## GaF3(01-12) with a single GaF3 unit added, reaction Ga* + 3 F* + 2 HI(g) → GaFI2(g) + 2 HF(g) at the added Ga atom (originally bonded to 6 F), 2.01 nm² surface cell
rev-vdW-DF2//r²SCAN+rVV10 results
remark: r2SCAN+rVV10 missed its lab check on which materials etch
overall reaction energy per removed atom: 0.97 eV

## F-terminated m-ZrO2(-111) (18.0 F nm⁻²), reaction Zr* + 4 F* + 3 HCOOH(g) → Zr vacancy + ZrF(HCOO)3(g) + 3 HF(g) at a top Zr atom (originally bonded to 6 F; already out on the surface, 6.4 Å from its lattice site), on a reconstructed surface, cell area 1.33 nm²
r²SCAN+rVV10 results
remark: this method missed its lab check on which materials etch; the surface has many rebuilt forms, and lower ones may exist; the surface is metastable, as it has a lower form
overall reaction energy per removed atom: 3.02 eV

## bixbyite-structure In2O3(111) fluorinated to 3.4 F per nm², reaction In* + 3 F* + 3 Htfac(g) → In vacancy + In(tfac)3(g) + 3 HF(g) (tfac = trifluoroacetylacetonate) at a top In atom (originally bonded to 3 O and 3 F), 1.78 nm² surface cell
HSE06-D3(BJ)//r²SCAN+rVV10 results
remark: r2SCAN+rVV10 missed its lab check on which materials etch
overall reaction energy per removed atom: 4.45 eV

## ZnF2 bulk phase (space group P42/mnm), etch reaction ZnF2(s) + 2 N2H4(g) → ZnF2(N2H4)2(g)
rev-vdW-DF2//r²SCAN+rVV10 results
remark: only r2SCAN+rVV10 has a lab check's verdict
overall reaction energy per removed atom: 0.26 eV